- löllingite (iron diarsenide), hole transport: HSE06 + spin-orbit coupling peak relaxation-time-normalized power factor at 300 K 31 ×10¹⁰ W/(m K² s), peak relaxation-time-normalized power factor at 600 K 90 ×10¹⁰ W/(m K² s), peak relaxation-time-normalized power factor at 900 K 130 ×10¹⁰ W/(m K² s)
- rhombohedral MgNiO$_3$ (R-3), hole transport: HSE06 + spin-orbit coupling (remark: The holes are so heavy that they may hop rather than move in bands, which the calculation assumes) peak relaxation-time-normalized power factor at 300 K 30 ×10¹⁰ W/(m K² s), peak relaxation-time-normalized power factor at 600 K 35 ×10¹⁰ W/(m K² s), peak relaxation-time-normalized power factor at 900 K 34 ×10¹⁰ W/(m K² s)
- ScAl3C3 (P63/mmc), holes: HSE06 + spin-orbit coupling maximum power factor per unit relaxation time (PF/τ) for Seebeck magnitudes ≥ 100 μV/K at 300 K 4.4 ×10¹⁰ W/(m K² s), maximum power factor per unit relaxation time (PF/τ) for Seebeck magnitudes ≥ 100 μV/K at 600 K 12 ×10¹⁰ W/(m K² s)
- rhombohedral Ba$_3$Bi$_2$Te$_2$S$_4$ (R-3m), hole transport: HSE06 + spin-orbit coupling peak relaxation-time-normalized power factor at 300 K 1.9 ×10¹⁰ W/(m K² s), peak relaxation-time-normalized power factor at 600 K 3.3 ×10¹⁰ W/(m K² s), peak relaxation-time-normalized power factor at 900 K 4.2 ×10¹⁰ W/(m K² s)
- half-Heusler TaCoSn, hole transport: HSE06 + spin-orbit coupling peak relaxation-time-normalized power factor at 300 K 49 ×10¹⁰ W/(m K² s), peak relaxation-time-normalized power factor at 600 K 120 ×10¹⁰ W/(m K² s), peak relaxation-time-normalized power factor at 900 K 150 ×10¹⁰ W/(m K² s)
- tetragonal Ba$_4$SrSn$_5$O$_{15}$ (P4/mmm), n-type carriers: r²SCAN + spin-orbit coupling peak relaxation-time-normalized power factor at 300 K 1.9 ×10¹⁰ W/(m K² s), peak relaxation-time-normalized power factor at 600 K 4.9 ×10¹⁰ W/(m K² s), peak relaxation-time-normalized power factor at 900 K 8.0 ×10¹⁰ W/(m K² s)
- cubic Mg$_4$B$_6$O$_{12}$S (I-43m), hole transport: HSE06 + spin-orbit coupling peak relaxation-time-normalized power factor at 300 K 14 ×10¹⁰ W/(m K² s), peak relaxation-time-normalized power factor at 600 K 17 ×10¹⁰ W/(m K² s), peak relaxation-time-normalized power factor at 900 K 15 ×10¹⁰ W/(m K² s)
- type-II clathrate germanium, hole transport: r²SCAN + spin-orbit coupling (remark: The undoped crystal's own electrons and holes change the coefficient by 10 μV/K or more up to 10¹⁸ per cm³ at 900 K, and the second set's often at heavier doping and lower temperature too. Those values hang on the gap, and on giving electrons and holes the same relaxation time. r2SCAN usually makes a gap too narrow. In the DFT code and without spin-orbit coupling, HSE06 gives these bands a gap of 1.43 eV) peak relaxation-time-normalized power factor at 600 K 33 ×10¹⁰ W/(m K² s), peak relaxation-time-normalized power factor at 900 K 45 ×10¹⁰ W/(m K² s)